Calculated properties

| Crystal | Space group | Case | Method | Remark | Result |
|---|---|---|---|---|---|
| HfZrO4 | Pc | aluminum-yttrium pair (AlZr–YHf), polar orthorhombic phase, Hf and Zr in alternate (001) planes, charge -2 | r2SCAN | such values missed their lab check | initial-state O 1s core-level binding energy shift relative to the pristine crystal for an atom 1.0 Å from the defect center -0.84 eV; initial-state O 1s core-level binding energy shift relative to the pristine crystal for an atom 1.8 Å from the defect center -0.40 eV; initial-state O 1s core-level binding energy shift relative to the pristine crystal for an atom 2.4 Å from the defect center -0.55 eV; initial-state O 1s core-level binding energy shift relative to the pristine crystal for an atom 2.7 Å from the defect center -0.47 eV; initial-state O 1s core-level binding energy shift relative to the pristine crystal for an atom 2.8 Å from the defect center -0.62 eV; oxygen 1s initial-state core-level shift (CLS) in binding energy with respect to the pristine crystal, for the one atom with the lower value among 2 inequivalent types 3.0 Å from the center of the defect -0.50 eV |
| hexagonal La2O3 | P-3m1 | Hf on La's site next to Hf on La's site, charge 0, on the O site with 4 La at 2.37 to 2.45 Å | r2SCAN | such values missed their lab check | initial-state O 1s core-level binding energy shift relative to the pristine crystal for an atom 1.3 Å from the defect center -0.04 eV; initial-state O 1s core-level binding energy shift relative to the pristine crystal for an atom 1.6 Å from the defect center 0.34 eV; initial-state contribution to the O 1s XPS binding-energy shift from the pristine crystal, averaged over 2 atoms 2.7 Å from the defect centre 0.21 eV; initial-state contribution to the O 1s XPS binding-energy shift from the pristine crystal, averaged over 2 atoms 3.1 Å from the defect centre 0.29 eV; initial-state contribution to the O 1s XPS binding-energy shift from the pristine crystal, averaged over 2 atoms 3.6 Å from the defect centre -0.34 eV; initial-state contribution to the O 1s XPS binding-energy shift from the pristine crystal, averaged over 2 atoms 3.8 Å from the defect centre 0.32 eV |
| monoclinic HfO2 | P2_1/c | calcium-silicon pair (CaHf–SiHf), charge -2 | r2SCAN | such values missed their lab check | initial-state O 1s core-level binding energy shift relative to the pristine crystal for an atom 3.0 Å from the defect center (higher value of 2 inequivalent site types at that distance) -0.02 eV; initial-state O 1s core-level binding energy shift relative to the pristine crystal for an atom 3.1 Å from the defect center -0.90 eV; initial-state O 1s core-level binding energy shift relative to the pristine crystal for an atom 3.4 Å from the defect center -0.75 eV; initial-state O 1s core-level binding energy shift relative to the pristine crystal for an atom 3.7 Å from the defect center -1.24 eV; oxygen 1s initial-state core-level shift (CLS) in binding energy with respect to the pristine crystal, for the one atom with the lower value among 2 inequivalent types 3.8 Å from the center of the defect -0.77 eV; initial-state O 1s core-level binding energy shift relative to the pristine crystal for an atom 3.8 Å from the defect center (higher value of 2 inequivalent site types at that distance) -0.20 eV |
| alpha-Al2O3 | - | germanium-zirconium pair (GeAl–ZrAl), charge 0 | r2SCAN | such values missed their lab check | initial-state contribution to the O 1s XPS binding-energy shift from the pristine crystal, averaged over 3 atoms 1.9 Å from the defect centre -0.61 eV; initial-state contribution to the O 1s XPS binding-energy shift from the pristine crystal, averaged over 3 atoms 2.6 Å from the defect centre 0.68 eV; initial-state contribution to the O 1s XPS binding-energy shift from the pristine crystal, averaged over 3 atoms 3.0 Å from the defect centre -0.16 eV |
| monoclinic ZrO2 | P2_1/c | titanium-fluorine pair (Ti_Zr–F_i), charge -1 | r2SCAN | such values missed their lab check | initial-state O 1s core-level binding energy shift relative to the pristine crystal for an atom 4.7 Å from the defect center -0.24 eV |
| cubic Sc2O3 | Ia-3 | Zr on Sc's site next to Zr on Sc's site, charge -2, on the Sc site with 6 O at 2.08 to 2.16 Å | r2SCAN | such values missed their lab check | initial-state O 1s core-level binding energy shift relative to the pristine crystal for an atom 1.4 Å from the defect center -0.01 eV; initial-state O 1s core-level binding energy shift relative to the pristine crystal for an atom 2.6 Å from the defect center -0.29 eV; initial-state O 1s core-level binding energy shift relative to the pristine crystal, averaged over 2 atoms at 2.8 Å from the defect center (lower value of 2 inequivalent site types at that distance) -0.28 eV; initial-state O 1s core-level binding energy shift relative to the pristine crystal for an atom 2.8 Å from the defect center (higher value of 2 inequivalent site types at that distance) -0.20 eV; initial-state contribution to the O 1s XPS binding-energy shift from the pristine crystal, averaged over 2 atoms 2.9 Å from the defect centre -0.37 eV; initial-state O 1s core-level binding energy shift relative to the pristine crystal for an atom 3.2 Å from the defect center -0.31 eV |
| HfSiO4 | I4_1/amd | fluorine-titanium pair (FO–TiHf), charge +1 | r2SCAN | such values missed their lab check | oxygen 1s initial-state core-level shift (CLS) in binding energy with respect to the pristine crystal, for the one atom with the lower value among 2 inequivalent types 1.9 Å from the center of the defect 0.48 eV; initial-state O 1s core-level binding energy shift relative to the pristine crystal for an atom 1.9 Å from the defect center (higher value of 2 inequivalent site types at that distance) 0.64 eV; initial-state contribution to the O 1s XPS binding-energy shift from the pristine crystal, averaged over 2 atoms 2.1 Å from the defect centre 0.52 eV; initial-state Si 2p core-level binding energy shift relative to the pristine crystal for an atom 2.2 Å from the defect center 1.06 eV; initial-state O 1s core-level binding energy shift relative to the pristine crystal for an atom 3.0 Å from the defect center 0.73 eV; initial-state contribution to the O 1s XPS binding-energy shift from the pristine crystal, averaged over 2 atoms 3.2 Å from the defect centre 0.64 eV |
| β-Ga2O3 | C2/m | titanium-oxygen pair (Ti_Ga–O_i), charge +1, on the Ga site with 6 O at 1.94 to 2.07 Å and the O site with 3 Ga at 1.84 to 1.94 Å | r2SCAN | such values missed their lab check | initial-state O 1s core-level binding energy shift relative to the pristine crystal for an atom 1.0 Å from the defect center 2.52 eV; initial-state O 1s core-level binding energy shift relative to the pristine crystal for an atom 1.5 Å from the defect center 2.89 eV; oxygen 1s initial-state core-level shift (CLS) in binding energy with respect to the pristine crystal, for the one atom with the lower value among 2 inequivalent types 2.1 Å from the center of the defect 0.45 eV; initial-state O 1s core-level binding energy shift relative to the pristine crystal for an atom 2.1 Å from the defect center (higher value of 2 inequivalent site types at that distance) 0.86 eV; initial-state O 1s core-level binding energy shift relative to the pristine crystal for an atom 2.5 Å from the defect center 0.69 eV; initial-state O 1s core-level binding energy shift relative to the pristine crystal for an atom 2.6 Å from the defect center 0.42 eV |
| zircon (ZrSiO4) | - | phosphorus-vacancy pair (PSi–VZr), charge -3 | r2SCAN | such values missed their lab check | initial-state contribution to the O 1s XPS binding-energy shift from the pristine crystal, averaged over 2 atoms 1.4 Å from the defect centre -0.84 eV; initial-state contribution to the O 1s XPS binding-energy shift from the pristine crystal, averaged over 2 atoms 2.5 Å from the defect centre -2.04 eV; initial-state contribution to the O 1s XPS binding-energy shift from the pristine crystal, averaged over 2 atoms 2.8 Å from the defect centre -0.07 eV; initial-state contribution to the O 1s XPS binding-energy shift from the pristine crystal, averaged over 2 atoms 2.9 Å from the defect centre -1.90 eV; initial-state contribution to the O 1s XPS binding-energy shift from the pristine crystal, averaged over 2 atoms 3.9 Å from the defect centre -1.78 eV; initial-state Si 2p core-level binding energy shift relative to the pristine crystal for an atom 4.5 Å from the defect center -1.29 eV |
| cubic Y2O3 | Ia-3 | hafnium-hafnium pair (HfY–HfY), charge 0, on the Y site with 6 O at 2.25 to 2.33 Å | r2SCAN | such values missed their lab check | initial-state O 1s core-level binding energy shift relative to the pristine crystal for an atom 1.3 Å from the defect center -0.04 eV; initial-state contribution to the O 1s XPS binding-energy shift from the pristine crystal, averaged over 2 atoms 2.6 Å from the defect centre 0.26 eV; initial-state O 1s core-level binding energy shift relative to the pristine crystal for an atom 2.7 Å from the defect center 0.32 eV; oxygen 1s initial-state core-level shift (CLS) in binding energy with respect to the pristine crystal, for the one atom with the lower value among 2 inequivalent types 2.8 Å from the center of the defect 0.09 eV; initial-state O 1s core-level binding energy shift relative to the pristine crystal for an atom 2.8 Å from the defect center (higher value of 2 inequivalent site types at that distance) 0.37 eV; initial-state contribution to the O 1s XPS binding-energy shift from the pristine crystal, averaged over 2 atoms 3.1 Å from the defect centre 0.30 eV |
| rutile TiO2 | - | fluorine-vacancy pair (FO–VO), charge +3 | r2SCAN | such values missed their lab check | initial-state O 1s core-level binding energy shift relative to the pristine crystal for an atom 4.8 Å from the defect center 0.44 eV; initial-state O 1s core-level binding energy shift relative to the pristine crystal for an atom 5.2 Å from the defect center 0.20 eV |
| MgO | Fm-3m | aluminum-vacancy pair (AlMg–VMg), charge -1 | r2SCAN | such values missed their lab check | initial-state contribution to the O 1s XPS binding-energy shift from the pristine crystal, averaged over 2 atoms 1.5 Å from the defect centre -0.62 eV; initial-state contribution to the O 1s XPS binding-energy shift from the pristine crystal, averaged over 2 atoms 2.5 Å from the defect centre 0.11 eV; initial-state contribution to the O 1s XPS binding-energy shift from the pristine crystal, averaged over 2 atoms 2.7 Å from the defect centre -1.23 eV; initial-state contribution to the O 1s XPS binding-energy shift from the pristine crystal, averaged over 2 atoms 3.3 Å from the defect centre -0.02 eV; initial-state contribution to the O 1s XPS binding-energy shift from the pristine crystal, averaged over 2 atoms 3.4 Å from the defect centre -1.21 eV |